Simulation summary

r²SCAN+rVV10 predicts that rhombohedral IrSe2F (space group R3m) (at 600 K) has an ω at 50% κ_ph accumulation of 47 cm-1 and an ω at 90% κ_ph accumulation of 132 cm-1.
r2SCAN predicts that monoclinic Na2BaSi2O6 (space group P2_1) (at 300 K) has an ω at 50% κ_ph accumulation of 56 cm-1 and an ω at 90% κ_ph accumulation of 536 cm-1.
r2SCAN gives cubic Ba2InOsO6 (space group Fm-3m) (at 600 K) an ω at 50% κ_ph accumulation of 77 cm-1 and an ω at 90% κ_ph accumulation of 216 cm-1.
r2SCAN gives A15 V3Au (at 600 K) an ω at 50% κ_ph accumulation of 79 cm-1 and an ω at 90% κ_ph accumulation of 215 cm-1.
r²SCAN+U gives monoclinic Rb3Sr2UO6 (space group C2/m) (at 600 K) an ω at 50% κ_ph accumulation of 54 cm-1 and an ω at 90% κ_ph accumulation of 383 cm-1.
r²SCAN+U+rVV10 gives alpha-VTeO4 (space group P21/c) (at 300 K) an ω at 50% κ_ph accumulation of 58 cm-1 and an ω at 90% κ_ph accumulation of 244 cm-1.
r2SCAN predicts that tetragonal strontium orthogermanate (space group I4/mmm) (at 600 K) has an ω at 50% κ_ph accumulation of 79 cm-1 and an ω at 90% κ_ph accumulation of 340 cm-1.
r2SCAN gives trigonal Y6MnSi2S14 (space group P3) (at 300 K) an ω at 50% κ_ph accumulation of 44 cm-1 and an ω at 90% κ_ph accumulation of 92 cm-1.
r2SCAN predicts that triclinic CaGe2O5 (at 600 K) has an ω at 50% κ_ph accumulation of 82 cm-1 and an ω at 90% κ_ph accumulation of 273 cm-1.
r²SCAN+rVV10 gives monoclinic Ba2SnTe2S2 (space group P2_1/m) (at 600 K) an ω at 50% κ_ph accumulation of 25 cm-1 and an ω at 90% κ_ph accumulation of 94 cm-1.
r2SCAN gives tetragonal Fr2CaH4 (space group I4/mmm) (at 300 K) an ω at 50% κ_ph accumulation of 30 cm-1 and an ω at 90% κ_ph accumulation of 160 cm-1.
r2SCAN predicts that orthorhombic perovskite samarium scandate (at 300 K) has an ω at 50% κ_ph accumulation of 58 cm-1 and an ω at 90% κ_ph accumulation of 250 cm-1.
r2SCAN predicts that rhombohedral KScO2 (space group R-3m) (at 600 K) has an ω at 50% κ_ph accumulation of 119 cm-1 and an ω at 90% κ_ph accumulation of 311 cm-1.
r²SCAN+U predicts that SrCr2O4 (space group Pmmn) (at 600 K) has an ω at 50% κ_ph accumulation of 123 cm-1 and an ω at 90% κ_ph accumulation of 298 cm-1.
r2SCAN predicts that monoclinic YBiO4 (space group C2/c) (at 600 K) has an ω at 50% κ_ph accumulation of 63 cm-1 and an ω at 90% κ_ph accumulation of 318 cm-1.
r²SCAN+rVV10 predicts that CrSnSe3 (space group P21/m) (at 600 K) has an ω at 50% κ_ph accumulation of 35 cm-1 and an ω at 90% κ_ph accumulation of 96 cm-1.
r²SCAN+rVV10 predicts that rhombohedral HgGa4As4Se (space group R3m) (at 300 K) has an ω at 50% κ_ph accumulation of 79 cm-1 and an ω at 90% κ_ph accumulation of 141 cm-1.
r2SCAN gives SmPS (space group Pnma) (at 600 K) an ω at 50% κ_ph accumulation of 65 cm-1 and an ω at 90% κ_ph accumulation of 145 cm-1.
r2SCAN predicts that Ga2GeO5 (space group Pnnm) (at 300 K) has an ω at 50% κ_ph accumulation of 73 cm-1 and an ω at 90% κ_ph accumulation of 277 cm-1.
r²SCAN+U predicts that BaNi2(AsO4)2 (space group R-3) (at 600 K) has an ω at 50% κ_ph accumulation of 58 cm-1 and an ω at 90% κ_ph accumulation of 209 cm-1.
r2SCAN predicts that Li2O (space group Fm-3m) (at 600 K) has an ω at 50% κ_ph accumulation of 248 cm-1 and an ω at 90% κ_ph accumulation of 475 cm-1.
r2SCAN predicts that orthorhombic LaAgO3 (space group Pbcm) (at 300 K) has an ω at 50% κ_ph accumulation of 48 cm-1 and an ω at 90% κ_ph accumulation of 126 cm-1.
r2SCAN gives monoclinic Ca2(BO3)Cl (space group P2_1/c) (at 600 K) an ω at 50% κ_ph accumulation of 67 cm-1 and an ω at 90% κ_ph accumulation of 187 cm-1.
r2SCAN predicts that trigonal Th2N2Se (space group P-3m1) (at 300 K) has an ω at 50% κ_ph accumulation of 74 cm-1 and an ω at 90% κ_ph accumulation of 120 cm-1.